| Crystal | Symmetry | Theory | Largest atomic spin magnetic moment [μB] |
|---|---|---|---|
| monoclinic V2Se2BrCl | Pm, monoclinic | SOGGA11-X | 2.204 |